Relaxed structures from a DFT study of the ligand transfer F* + Hacac → acac* + HF, which hands acac to a top Sn atom (originally bonded to 5 O and 1 F) on fluorinated rutile SnO2(110), with 9.3 F per nm²

They can include metastable forms and reference structures, such as a clean host or a free molecule. Learned potentials proposed many of the starting structures, and made any amorphous part.

A slab (C5F24H8O86Sn48), relaxed in r2SCAN+rVV10 with the first 78 atoms held:
171
Lattice="11.7086 0 0 4.0184 10.9974 0 0 0 30" pbc="T T F"
F 2.622 1.834 6.001
F 5.241 3.667 6.001
F 7.865 5.499 6.001
F 10.487 7.33 6.001
F 13.108 9.16 6
F 4.019 10.996 6
F 7.162 0.92 6.77
F 9.783 2.751 6.77
F 12.404 4.586 6.769
F 3.317 6.419 6.77
F 5.939 8.251 6.77
F 8.559 10.085 6.769
Sn 11.705 0.003 7.896
Sn 2.618 1.837 7.897
Sn 5.239 3.67 7.898
Sn 7.86 5.502 7.898
Sn 10.481 7.336 7.897
Sn 13.102 9.168 7.897
O 9.626 0.187 8.003
O 4.697 1.655 8.011
O 12.247 2.02 8.004
O 7.318 3.487 8.01
O 3.159 3.853 8.006
O 9.939 5.321 8.011
O 5.781 5.686 8.006
O 12.56 7.154 8.012
O 8.402 7.519 8.005
O 3.473 8.987 8.01
O 11.023 9.352 8.005
O 6.094 10.82 8.011
Sn 5.851 0.004 8.1
Sn 8.472 1.837 8.101
Sn 11.093 3.67 8.098
Sn 13.714 5.503 8.1
Sn 4.627 7.336 8.1
Sn 7.248 9.169 8.099
O 7.161 0.921 9.353
O 9.782 2.755 9.352
O 12.402 4.587 9.352
O 3.316 6.42 9.352
O 5.937 8.254 9.352
O 8.558 10.087 9.352
O 11.704 0.006 9.982
O 2.617 1.838 9.983
O 5.239 3.671 9.983
O 7.86 5.503 9.983
O 10.481 7.336 9.983
O 13.102 9.17 9.983
Sn 1.308 0.92 11.277
Sn 3.929 2.753 11.277
Sn 6.55 4.586 11.278
Sn 9.171 6.419 11.278
Sn 11.792 8.252 11.277
Sn 14.413 10.085 11.277
O 9.217 0.772 11.363
Sn 7.162 0.921 11.416
O 5.106 1.071 11.364
O 11.839 2.604 11.364
Sn 9.783 2.753 11.415
O 7.727 2.903 11.363
O 2.751 4.437 11.364
Sn 12.404 4.586 11.414
O 10.348 4.736 11.364
O 5.373 6.27 11.362
Sn 3.317 6.42 11.415
O 12.969 6.569 11.362
O 7.994 8.103 11.363
Sn 5.938 8.252 11.415
O 3.882 8.402 11.363
O 10.614 9.936 11.362
Sn 8.559 10.085 11.415
O 6.503 10.235 11.362
O 11.706 0.004 12.594
O 2.618 1.837 12.595
O 5.239 3.671 12.595
O 7.86 5.504 12.595
O 10.482 7.336 12.595
O 13.102 9.169 12.594
O 7.161 0.919 13.459
O 9.782 2.752 13.457
O 12.405 4.587 13.456
O 3.318 6.421 13.458
O 5.938 8.253 13.46
O 8.559 10.085 13.459
Sn 11.706 0.004 14.628
Sn 2.619 1.837 14.629
Sn 5.24 3.671 14.63
Sn 7.86 5.503 14.631
Sn 10.481 7.336 14.63
Sn 13.102 9.168 14.628
O 9.65 0.153 14.696
O 4.675 1.689 14.698
O 12.271 1.987 14.694
O 7.295 3.52 14.695
O 3.184 3.82 14.696
O 9.916 5.353 14.694
O 5.805 5.652 14.696
O 12.537 7.186 14.694
O 8.425 7.485 14.698
O 3.449 9.019 14.698
O 11.046 9.318 14.695
O 6.072 10.853 14.695
Sn 5.851 0.004 14.774
Sn 8.472 1.836 14.771
Sn 11.093 3.67 14.767
Sn 13.716 5.504 14.769
Sn 4.628 7.336 14.775
Sn 7.248 9.169 14.775
O 7.163 0.921 16.076
O 9.784 2.754 16.07
O 12.405 4.585 16.069
O 3.318 6.415 16.076
O 5.937 8.253 16.078
O 8.559 10.086 16.078
O 11.709 0.006 16.698
O 2.62 1.839 16.7
O 5.241 3.674 16.703
O 7.859 5.501 16.702
O 10.481 7.334 16.701
O 13.098 9.167 16.698
Sn 1.31 0.922 17.947
Sn 3.934 2.752 17.945
Sn 9.168 6.421 17.948
Sn 11.79 8.251 17.95
Sn 14.413 10.082 17.934
Sn 6.551 4.588 17.954
O 9.249 0.741 18.058
O 5.09 1.104 18.069
O 11.863 2.573 18.067
Sn 9.782 2.756 18.146
O 7.706 2.935 18.071
O 2.769 4.4 18.075
Sn 12.4 4.59 18.142
O 10.322 4.768 18.054
O 5.395 6.238 18.07
O 12.946 6.601 18.062
O 8.014 8.07 18.064
O 3.854 8.43 18.059
O 10.638 9.901 18.06
O 6.48 10.271 18.059
Sn 7.166 0.916 18.157
Sn 3.317 6.417 18.157
Sn 5.936 8.255 18.16
Sn 8.559 10.085 18.16
F 2.623 1.841 19.287
F 5.237 3.672 19.291
F 7.864 5.502 19.289
F 10.483 7.332 19.286
F 13.105 9.17 19.283
F 15.722 10.996 19.281
F 7.222 0.899 20.061
F 9.806 2.763 20.059
F 12.363 4.592 20.054
F 3.296 6.394 20.064
F 5.913 8.277 20.062
F 8.556 10.084 20.061
H 2.608 3.911 21.137
H 9.986 0.923 21.437
H 11.819 2.639 21.615
H 14.443 10.191 21.665
C 0.776 1.843 21.921
C 10.542 0.209 22.041
C 0.273 0.555 22.126
C 2.165 2.114 22.211
C 2.68 3.514 22.151
H 2.012 0.021 22.538
O 2.93 1.18 22.531
H 3.709 3.546 22.497
O 5.085 10.585 22.474
H 2.056 4.173 22.758
H 10.125 0.22 23.053

A slab (C5F24H8O86Sn48, net moment 0.1 μB), relaxed in r2SCAN+rVV10 with the first 78 atoms held:
171
Lattice="11.7086 0 0 4.0184 10.9974 0 0 0 30" pbc="T T F"
F 2.622 1.834 6.001
F 5.241 3.667 6.001
F 7.865 5.499 6.001
F 10.487 7.33 6.001
F 13.108 9.16 6
F 4.019 10.996 6
F 7.162 0.92 6.77
F 9.783 2.751 6.77
F 12.404 4.586 6.769
F 3.317 6.419 6.77
F 5.939 8.251 6.77
F 8.559 10.085 6.769
Sn 11.705 0.003 7.896
Sn 2.618 1.837 7.897
Sn 5.239 3.67 7.898
Sn 7.86 5.502 7.898
Sn 10.481 7.336 7.897
Sn 13.102 9.168 7.897
O 9.626 0.187 8.003
O 4.697 1.655 8.011
O 12.247 2.02 8.004
O 7.318 3.487 8.01
O 3.159 3.853 8.006
O 9.939 5.321 8.011
O 5.781 5.686 8.006
O 12.56 7.154 8.012
O 8.402 7.519 8.005
O 3.473 8.987 8.01
O 11.023 9.352 8.005
O 6.094 10.82 8.011
Sn 5.851 0.004 8.1
Sn 8.472 1.837 8.101
Sn 11.093 3.67 8.098
Sn 13.714 5.503 8.1
Sn 4.627 7.336 8.1
Sn 7.248 9.169 8.099
O 7.161 0.921 9.353
O 9.782 2.755 9.352
O 12.402 4.587 9.352
O 3.316 6.42 9.352
O 5.937 8.254 9.352
O 8.558 10.087 9.352
O 11.704 0.006 9.982
O 2.617 1.838 9.983
O 5.239 3.671 9.983
O 7.86 5.503 9.983
O 10.481 7.336 9.983
O 13.102 9.17 9.983
Sn 1.308 0.92 11.277
Sn 3.929 2.753 11.277
Sn 6.55 4.586 11.278
Sn 9.171 6.419 11.278
Sn 11.792 8.252 11.277
Sn 14.413 10.085 11.277
O 9.217 0.772 11.363
Sn 7.162 0.921 11.416
O 5.106 1.071 11.364
O 11.839 2.604 11.364
Sn 9.783 2.753 11.415
O 7.727 2.903 11.363
O 2.751 4.437 11.364
Sn 12.404 4.586 11.414
O 10.348 4.736 11.364
O 5.373 6.27 11.362
Sn 3.317 6.42 11.415
O 12.969 6.569 11.362
O 7.994 8.103 11.363
Sn 5.938 8.252 11.415
O 3.882 8.402 11.363
O 10.614 9.936 11.362
Sn 8.559 10.085 11.415
O 6.503 10.235 11.362
O 11.706 0.004 12.594
O 2.618 1.837 12.595
O 5.239 3.671 12.595
O 7.86 5.504 12.595
O 10.482 7.336 12.595
O 13.102 9.169 12.594
O 7.16 0.92 13.46
O 9.782 2.752 13.458
O 12.405 4.587 13.457
O 3.318 6.421 13.46
O 5.938 8.253 13.461
O 8.559 10.086 13.461
Sn 11.706 0.004 14.627
Sn 2.619 1.838 14.628
Sn 5.24 3.671 14.63
Sn 7.86 5.503 14.63
Sn 10.481 7.336 14.63
Sn 13.102 9.168 14.628
O 9.65 0.153 14.699
O 4.675 1.689 14.701
O 12.271 1.987 14.699
O 7.295 3.521 14.698
O 3.184 3.82 14.699
O 9.916 5.354 14.697
O 5.804 5.653 14.699
O 12.537 7.186 14.697
O 8.425 7.485 14.701
O 3.449 9.019 14.701
O 11.046 9.318 14.698
O 6.071 10.853 14.699
Sn 5.85 0.004 14.776
Sn 8.471 1.836 14.771
Sn 11.093 3.67 14.765
Sn 13.716 5.504 14.769
Sn 4.628 7.336 14.775
Sn 7.248 9.17 14.776
O 7.163 0.921 16.08
O 9.783 2.754 16.071
O 12.405 4.585 16.07
O 3.316 6.417 16.079
O 5.936 8.254 16.08
O 8.557 10.089 16.081
O 11.707 0.005 16.701
O 2.62 1.839 16.702
O 5.241 3.673 16.705
O 7.858 5.501 16.704
O 10.483 7.334 16.703
O 13.099 9.167 16.702
Sn 1.308 0.922 17.943
Sn 3.933 2.753 17.946
Sn 9.168 6.423 17.947
Sn 14.413 10.082 17.938
Sn 6.55 4.588 17.954
Sn 11.79 8.252 17.951
O 9.249 0.743 18.068
O 5.089 1.105 18.076
O 11.861 2.572 18.072
Sn 9.781 2.758 18.143
O 7.705 2.936 18.076
O 2.768 4.399 18.079
Sn 12.399 4.591 18.14
O 10.322 4.769 18.056
O 5.394 6.237 18.071
O 12.945 6.601 18.069
O 8.015 8.072 18.064
O 3.855 8.431 18.073
O 10.638 9.903 18.066
O 6.478 10.271 18.067
Sn 7.165 0.917 18.16
Sn 3.317 6.417 18.159
Sn 5.937 8.254 18.16
Sn 8.558 10.086 18.162
F 11.703 0.003 19.289
F 2.617 1.842 19.292
F 5.236 3.672 19.294
F 7.863 5.503 19.291
F 10.481 7.332 19.289
F 13.105 9.172 19.29
F 7.222 0.901 20.066
F 9.806 2.777 20.059
F 12.36 4.586 20.056
F 3.297 6.384 20.067
F 5.933 8.259 20.064
F 8.555 10.088 20.065
H 2.552 3.993 21.171
H 9.948 1.018 21.395
H 11.804 2.735 21.631
H 14.343 10.292 21.76
C 0.746 1.924 21.926
C 10.476 0.333 22.054
C 11.925 0.636 22.116
C 2.149 2.158 22.191
C 2.688 3.547 22.157
H 3.738 3.548 22.438
O 5.02 10.651 22.419
H 1.961 0.075 22.472
O 2.896 1.195 22.469
H 2.117 4.183 22.838
H 10.056 0.447 23.059

A slab (C5F24H8O86Sn48), relaxed in r2SCAN+rVV10 with the first 78 atoms held:
171
Lattice="11.7086 0 0 4.0184 10.9974 0 0 0 30" pbc="T T F"
F 2.622 1.834 6.001
F 5.241 3.667 6.001
F 7.865 5.499 6.001
F 10.487 7.33 6.001
F 13.108 9.16 6
F 4.019 10.996 6
F 7.162 0.92 6.77
F 9.783 2.751 6.77
F 12.404 4.586 6.769
F 3.317 6.419 6.77
F 5.939 8.251 6.77
F 8.559 10.085 6.769
Sn 11.705 0.003 7.896
Sn 2.618 1.837 7.897
Sn 5.239 3.67 7.898
Sn 7.86 5.502 7.898
Sn 10.481 7.336 7.897
Sn 13.102 9.168 7.897
O 9.626 0.187 8.003
O 4.697 1.655 8.011
O 12.247 2.02 8.004
O 7.318 3.487 8.01
O 3.159 3.853 8.006
O 9.939 5.321 8.011
O 5.781 5.686 8.006
O 12.56 7.154 8.012
O 8.402 7.519 8.005
O 3.473 8.987 8.01
O 11.023 9.352 8.005
O 6.094 10.82 8.011
Sn 5.851 0.004 8.1
Sn 8.472 1.837 8.101
Sn 11.093 3.67 8.098
Sn 13.714 5.503 8.1
Sn 4.627 7.336 8.1
Sn 7.248 9.169 8.099
O 7.161 0.921 9.353
O 9.782 2.755 9.352
O 12.402 4.587 9.352
O 3.316 6.42 9.352
O 5.937 8.254 9.352
O 8.558 10.087 9.352
O 11.704 0.006 9.982
O 2.617 1.838 9.983
O 5.239 3.671 9.983
O 7.86 5.503 9.983
O 10.481 7.336 9.983
O 13.102 9.17 9.983
Sn 1.308 0.92 11.277
Sn 3.929 2.753 11.277
Sn 6.55 4.586 11.278
Sn 9.171 6.419 11.278
Sn 11.792 8.252 11.277
Sn 14.413 10.085 11.277
O 9.217 0.772 11.363
Sn 7.162 0.921 11.416
O 5.106 1.071 11.364
O 11.839 2.604 11.364
Sn 9.783 2.753 11.415
O 7.727 2.903 11.363
O 2.751 4.437 11.364
Sn 12.404 4.586 11.414
O 10.348 4.736 11.364
O 5.373 6.27 11.362
Sn 3.317 6.42 11.415
O 12.969 6.569 11.362
O 7.994 8.103 11.363
Sn 5.938 8.252 11.415
O 3.882 8.402 11.363
O 10.614 9.936 11.362
Sn 8.559 10.085 11.415
O 6.503 10.235 11.362
O 11.706 0.004 12.594
O 2.618 1.837 12.595
O 5.239 3.671 12.595
O 7.86 5.504 12.595
O 10.482 7.336 12.595
O 13.102 9.169 12.594
O 7.161 0.92 13.459
O 9.782 2.752 13.457
O 12.406 4.586 13.457
O 3.318 6.419 13.458
O 5.938 8.252 13.459
O 8.56 10.085 13.459
Sn 11.705 0.003 14.63
Sn 2.618 1.836 14.629
Sn 5.24 3.67 14.629
Sn 7.861 5.503 14.63
Sn 10.482 7.336 14.63
Sn 13.103 9.168 14.631
O 9.649 0.153 14.697
O 4.674 1.688 14.696
O 12.271 1.986 14.697
O 7.296 3.521 14.694
O 3.184 3.819 14.698
O 9.917 5.354 14.694
O 5.805 5.653 14.697
O 12.538 7.186 14.694
O 8.426 7.485 14.698
O 3.45 9.019 14.695
O 11.047 9.318 14.698
O 6.071 10.852 14.696
Sn 5.851 0.004 14.775
Sn 8.471 1.836 14.771
Sn 11.094 3.67 14.766
Sn 13.716 5.503 14.772
Sn 4.627 7.336 14.773
Sn 7.249 9.169 14.771
O 7.162 0.921 16.077
O 9.783 2.756 16.07
O 12.402 4.588 16.071
O 3.315 6.422 16.076
O 5.937 8.254 16.074
O 8.557 10.086 16.076
O 11.704 0 16.703
O 2.619 1.833 16.7
O 5.245 3.668 16.699
O 7.865 5.499 16.702
O 10.485 7.333 16.702
O 13.105 9.165 16.704
Sn 1.307 0.92 17.944
Sn 3.932 2.754 17.941
Sn 6.552 4.586 17.95
Sn 9.173 6.419 17.947
Sn 11.793 8.251 17.952
Sn 14.413 10.082 17.954
O 9.242 0.738 18.062
O 5.082 1.102 18.064
O 11.862 2.571 18.057
Sn 9.784 2.751 18.143
O 7.708 2.936 18.066
O 2.775 4.402 18.051
Sn 12.408 4.584 18.146
O 10.33 4.767 18.074
O 5.398 6.235 18.057
O 12.945 6.597 18.072
O 8.019 8.07 18.06
O 3.861 8.433 18.07
O 10.637 9.901 18.066
O 6.478 10.267 18.072
Sn 7.162 0.919 18.159
Sn 3.318 6.418 18.158
Sn 5.94 8.248 18.151
Sn 8.56 10.084 18.156
F 11.704 0.012 19.292
F 2.613 1.851 19.287
F 5.238 3.669 19.285
F 7.866 5.501 19.289
F 10.481 7.332 19.29
F 13.101 9.167 19.289
F 7.165 0.928 20.062
F 9.802 2.749 20.054
F 12.427 4.548 20.06
F 3.318 6.393 20.06
F 5.95 8.237 20.057
F 8.545 10.092 20.062
H 6.004 10.169 21.248
H 2.735 0.759 21.589
H 1.161 2.637 21.796
C 2.047 0 21.955
H 11.208 4.463 22.009
C 12.118 1.942 22.141
C 0.684 0.537 22.241
H 9.512 4.039 22.395
C 10.872 2.434 22.557
O 15.503 10.743 22.596
C 10.558 3.877 22.653
H 10.389 0.664 22.869
H 6.468 10.572 22.877
O 9.957 1.614 22.963
H 10.699 4.194 23.691

A slab (C5F24H8O86Sn48, net moment 0.1 μB), relaxed in r2SCAN+rVV10 with the first 78 atoms held:
171
Lattice="11.7086 0 0 4.0184 10.9974 0 0 0 30" pbc="T T F"
F 2.622 1.834 6.001
F 5.241 3.667 6.001
F 7.865 5.499 6.001
F 10.487 7.33 6.001
F 13.108 9.16 6
F 4.019 10.996 6
F 7.162 0.92 6.77
F 9.783 2.751 6.77
F 12.404 4.586 6.769
F 3.317 6.419 6.77
F 5.939 8.251 6.77
F 8.559 10.085 6.769
Sn 11.705 0.003 7.896
Sn 2.618 1.837 7.897
Sn 5.239 3.67 7.898
Sn 7.86 5.502 7.898
Sn 10.481 7.336 7.897
Sn 13.102 9.168 7.897
O 9.626 0.187 8.003
O 4.697 1.655 8.011
O 12.247 2.02 8.004
O 7.318 3.487 8.01
O 3.159 3.853 8.006
O 9.939 5.321 8.011
O 5.781 5.686 8.006
O 12.56 7.154 8.012
O 8.402 7.519 8.005
O 3.473 8.987 8.01
O 11.023 9.352 8.005
O 6.094 10.82 8.011
Sn 5.851 0.004 8.1
Sn 8.472 1.837 8.101
Sn 11.093 3.67 8.098
Sn 13.714 5.503 8.1
Sn 4.627 7.336 8.1
Sn 7.248 9.169 8.099
O 7.161 0.921 9.353
O 9.782 2.755 9.352
O 12.402 4.587 9.352
O 3.316 6.42 9.352
O 5.937 8.254 9.352
O 8.558 10.087 9.352
O 11.704 0.006 9.982
O 2.617 1.838 9.983
O 5.239 3.671 9.983
O 7.86 5.503 9.983
O 10.481 7.336 9.983
O 13.102 9.17 9.983
Sn 1.308 0.92 11.277
Sn 3.929 2.753 11.277
Sn 6.55 4.586 11.278
Sn 9.171 6.419 11.278
Sn 11.792 8.252 11.277
Sn 14.413 10.085 11.277
O 9.217 0.772 11.363
Sn 7.162 0.921 11.416
O 5.106 1.071 11.364
O 11.839 2.604 11.364
Sn 9.783 2.753 11.415
O 7.727 2.903 11.363
O 2.751 4.437 11.364
Sn 12.404 4.586 11.414
O 10.348 4.736 11.364
O 5.373 6.27 11.362
Sn 3.317 6.42 11.415
O 12.969 6.569 11.362
O 7.994 8.103 11.363
Sn 5.938 8.252 11.415
O 3.882 8.402 11.363
O 10.614 9.936 11.362
Sn 8.559 10.085 11.415
O 6.503 10.235 11.362
O 11.706 0.004 12.594
O 2.618 1.837 12.595
O 5.239 3.671 12.595
O 7.86 5.504 12.595
O 10.482 7.336 12.595
O 13.102 9.169 12.594
O 7.16 0.92 13.461
O 9.782 2.752 13.458
O 12.406 4.587 13.458
O 3.318 6.419 13.46
O 5.938 8.253 13.46
O 8.559 10.086 13.461
Sn 11.704 0.004 14.628
Sn 2.618 1.837 14.627
Sn 5.24 3.671 14.629
Sn 7.86 5.504 14.63
Sn 10.482 7.336 14.63
Sn 13.102 9.169 14.63
O 9.648 0.153 14.699
O 4.674 1.689 14.7
O 12.27 1.986 14.701
O 7.296 3.521 14.698
O 3.184 3.82 14.701
O 9.916 5.354 14.698
O 5.805 5.653 14.701
O 12.537 7.186 14.698
O 8.426 7.485 14.702
O 3.449 9.019 14.699
O 11.046 9.318 14.701
O 6.07 10.853 14.7
Sn 5.85 0.004 14.776
Sn 8.47 1.836 14.771
Sn 11.094 3.671 14.765
Sn 13.716 5.504 14.772
Sn 4.627 7.336 14.774
Sn 7.249 9.17 14.773
O 7.161 0.922 16.081
O 9.782 2.757 16.072
O 12.401 4.588 16.073
O 3.315 6.422 16.08
O 5.938 8.254 16.077
O 8.557 10.086 16.08
O 11.701 0.002 16.703
O 2.62 1.837 16.701
O 5.244 3.671 16.702
O 7.864 5.5 16.705
O 10.484 7.333 16.705
O 13.101 9.165 16.706
Sn 1.306 0.92 17.937
Sn 3.932 2.755 17.942
Sn 9.171 6.421 17.948
Sn 6.551 4.587 17.951
Sn 11.791 8.252 17.954
Sn 14.411 10.082 17.952
O 9.242 0.739 18.066
O 5.082 1.104 18.07
O 11.861 2.571 18.064
Sn 9.783 2.751 18.141
O 7.708 2.938 18.074
O 2.773 4.403 18.059
Sn 12.407 4.585 18.146
O 10.329 4.767 18.084
O 5.398 6.238 18.068
O 12.943 6.597 18.08
O 8.016 8.071 18.072
O 3.859 8.435 18.072
O 10.634 9.902 18.075
O 6.476 10.269 18.07
Sn 7.161 0.92 18.161
Sn 3.318 6.419 18.16
Sn 5.938 8.251 18.153
Sn 8.557 10.087 18.16
F 11.704 0.015 19.294
F 2.61 1.849 19.288
F 5.237 3.671 19.289
F 7.866 5.502 19.295
F 10.48 7.33 19.296
F 13.101 9.169 19.293
F 7.168 0.927 20.066
F 9.804 2.738 20.057
F 12.427 4.542 20.064
F 3.318 6.401 20.064
F 5.936 8.26 20.063
F 8.528 10.105 20.068
H 5.875 10.194 21.278
H 2.625 0.783 21.575
H 1.061 2.684 21.746
H 11.077 4.504 21.861
C 1.936 0.039 21.967
C 12.024 2.002 22.128
C 0.583 0.594 22.26
H 9.407 4.111 22.381
C 10.775 2.515 22.541
C 10.467 3.96 22.577
O 15.399 10.824 22.654
H 10.303 0.751 22.908
H 6.365 10.626 22.892
O 9.87 1.709 22.978
H 10.682 4.335 23.582

A slab (C5F24H8O86Sn48), relaxed in r2SCAN+rVV10 with the first 78 atoms held:
171
Lattice="11.7086 0 0 4.0184 10.9974 0 0 0 30" pbc="T T F"
F 2.622 1.834 6.001
F 5.241 3.667 6.001
F 7.865 5.499 6.001
F 10.487 7.33 6.001
F 13.108 9.16 6
F 4.019 10.996 6
F 7.162 0.92 6.77
F 9.783 2.751 6.77
F 12.404 4.586 6.769
F 3.317 6.419 6.77
F 5.939 8.251 6.77
F 8.559 10.085 6.769
Sn 11.705 0.003 7.896
Sn 2.618 1.837 7.897
Sn 5.239 3.67 7.898
Sn 7.86 5.502 7.898
Sn 10.481 7.336 7.897
Sn 13.102 9.168 7.897
O 9.626 0.187 8.003
O 4.697 1.655 8.011
O 12.247 2.02 8.004
O 7.318 3.487 8.01
O 3.159 3.853 8.006
O 9.939 5.321 8.011
O 5.781 5.686 8.006
O 12.56 7.154 8.012
O 8.402 7.519 8.005
O 3.473 8.987 8.01
O 11.023 9.352 8.005
O 6.094 10.82 8.011
Sn 5.851 0.004 8.1
Sn 8.472 1.837 8.101
Sn 11.093 3.67 8.098
Sn 13.714 5.503 8.1
Sn 4.627 7.336 8.1
Sn 7.248 9.169 8.099
O 7.161 0.921 9.353
O 9.782 2.755 9.352
O 12.402 4.587 9.352
O 3.316 6.42 9.352
O 5.937 8.254 9.352
O 8.558 10.087 9.352
O 11.704 0.006 9.982
O 2.617 1.838 9.983
O 5.239 3.671 9.983
O 7.86 5.503 9.983
O 10.481 7.336 9.983
O 13.102 9.17 9.983
Sn 1.308 0.92 11.277
Sn 3.929 2.753 11.277
Sn 6.55 4.586 11.278
Sn 9.171 6.419 11.278
Sn 11.792 8.252 11.277
Sn 14.413 10.085 11.277
O 9.217 0.772 11.363
Sn 7.162 0.921 11.416
O 5.106 1.071 11.364
O 11.839 2.604 11.364
Sn 9.783 2.753 11.415
O 7.727 2.903 11.363
O 2.751 4.437 11.364
Sn 12.404 4.586 11.414
O 10.348 4.736 11.364
O 5.373 6.27 11.362
Sn 3.317 6.42 11.415
O 12.969 6.569 11.362
O 7.994 8.103 11.363
Sn 5.938 8.252 11.415
O 3.882 8.402 11.363
O 10.614 9.936 11.362
Sn 8.559 10.085 11.415
O 6.503 10.235 11.362
O 11.706 0.004 12.594
O 2.618 1.837 12.595
O 5.239 3.671 12.595
O 7.86 5.504 12.595
O 10.482 7.336 12.595
O 13.102 9.169 12.594
O 7.163 0.922 13.459
O 9.783 2.752 13.46
O 12.404 4.586 13.458
O 3.317 6.419 13.459
O 5.937 8.252 13.458
O 8.559 10.086 13.457
Sn 11.704 0.004 14.629
Sn 2.618 1.838 14.628
Sn 5.24 3.671 14.63
Sn 7.86 5.503 14.631
Sn 10.482 7.336 14.63
Sn 13.102 9.169 14.63
O 9.649 0.153 14.697
O 4.674 1.689 14.695
O 12.271 1.986 14.698
O 7.295 3.521 14.694
O 3.184 3.82 14.697
O 9.916 5.354 14.696
O 5.805 5.653 14.695
O 12.537 7.187 14.695
O 8.425 7.485 14.697
O 3.449 9.019 14.695
O 11.047 9.318 14.696
O 6.07 10.853 14.696
Sn 5.853 0.006 14.77
Sn 8.472 1.837 14.776
Sn 11.093 3.67 14.772
Sn 13.715 5.503 14.771
Sn 4.627 7.336 14.773
Sn 7.247 9.168 14.768
O 7.159 0.922 16.078
O 9.782 2.755 16.077
O 12.404 4.588 16.073
O 3.316 6.42 16.076
O 5.937 8.253 16.074
O 8.558 10.087 16.067
O 11.703 0.001 16.7
O 2.621 1.837 16.699
O 5.244 3.673 16.7
O 7.86 5.499 16.703
O 10.483 7.334 16.701
O 13.105 9.165 16.702
Sn 1.306 0.921 17.938
Sn 3.931 2.755 17.942
Sn 9.171 6.418 17.946
Sn 11.791 8.252 17.949
Sn 6.551 4.586 17.956
Sn 14.412 10.085 17.95
O 9.239 0.737 18.062
O 5.081 1.103 18.067
O 11.865 2.571 18.054
O 7.704 2.934 18.075
O 2.774 4.404 18.065
Sn 12.403 4.586 18.15
O 10.326 4.768 18.065
O 5.397 6.241 18.07
O 12.946 6.6 18.068
O 8.017 8.07 18.056
O 3.861 8.435 18.07
O 10.634 9.901 18.056
Sn 8.559 10.085 18.137
O 6.48 10.269 18.056
Sn 7.161 0.92 18.162
Sn 9.784 2.752 18.158
Sn 3.317 6.42 18.154
Sn 5.939 8.254 18.155
F 0.002 0.006 19.286
F 2.616 1.838 19.286
F 5.229 3.678 19.282
F 7.863 5.509 19.289
F 10.479 7.336 19.286
F 13.101 9.168 19.288
F 8.534 10.076 20.045
F 7.154 0.886 20.066
F 9.809 2.739 20.061
F 12.413 4.567 20.059
F 3.321 6.421 20.061
F 5.961 8.277 20.066
H 2.403 3.627 21.371
H 3.908 4.558 21.609
O 5.311 2.499 22.009
C 3.285 3.758 22.001
H 7.384 9.224 22.004
C 4.068 2.493 22.139
H 5.661 1.03 22.287
C 3.378 1.267 22.433
H 2.299 1.254 22.501
C 4.091 0.088 22.638
O 5.389 0.08 22.568
C 7.464 9.789 22.938
H 2.913 4.053 22.987
H 6.462 9.923 23.34
H 8.08 9.211 23.627
